Simulation summary

[LDA] ZrTaSi2 (space group Pmmm): density of states within about 0.2 eV of the Fermi level = 0.530 states/eV per atom, mean Fermi velocity = 5.623 10⁵ m/s
[PBEsol] BaMnPb2 (space group I4/mmm, no. 139): density of states within about 0.2 eV of the Fermi level = 0.754 states/eV per atom, largest spin moment on one atom = 3.584 μB
[PBEsol] L21 Cu2CoSn: density of states within about 0.2 eV of the Fermi level = 0.785 states/eV per atom, mean Fermi velocity = 3.882 10⁵ m/s, spin polarisation near the Fermi level = -41.42 %, largest spin moment on one atom = 0.802 μB
[r²SCAN] IrCoAl2 (space group P4/mmm, no. 123): density of states within about 0.2 eV of the Fermi level = 0.227 states/eV per atom, mean Fermi velocity = 6.105 10⁵ m/s, spin polarisation near the Fermi level = 40.56 %, largest spin moment on one atom = 0.672 μB
[PBE] TaCoAl (space group Cmmm, no. 65), under 4.5 GPa pressure: density of states within about 0.2 eV of the Fermi level = 0.757 states/eV per atom
[r²SCAN] SiGa (space group F-43m, no. 216): density of states within about 0.2 eV of the Fermi level = 0.541 states/eV per atom, mean Fermi velocity = 8.215 10⁵ m/s
[r2SCAN+rVV10] CdHgBiCl (space group P3m1, no. 156), under 0.5 GPa pressure: density of states within about 0.2 eV of the Fermi level = 0.238 states/eV per atom
[r²SCAN] La2CoSnO6 (space group Fm-3m, no. 225), under 2.5 GPa pressure: density of states within about 0.2 eV of the Fermi level = 0.567 states/eV per atom, spin polarisation near the Fermi level = -97.72 %, largest spin moment on one atom = 2.483 μB
[PBE] elemental gallium (space group Cmce, no. 64), +2.4% strain applied along the [010] axis: density of states within about 0.2 eV of the Fermi level = 0.204 states/eV per atom
[PBE] FePtAs (space group P-62m, no. 189): density of states within about 0.2 eV of the Fermi level = 1.049 states/eV per atom, spin polarisation near the Fermi level = -63.90 %, largest spin moment on one atom = 2.674 μB
[r2SCAN+D4] Al (space group Fm-3m): density of states within about 0.2 eV of the Fermi level = 0.343 states/eV per atom, mean Fermi velocity = 15.41 10⁵ m/s
[r²SCAN] KSnS2 (space group R-3m): density of states within about 0.2 eV of the Fermi level = 0.756 states/eV per atom, mean Fermi velocity = 2.457 10⁵ m/s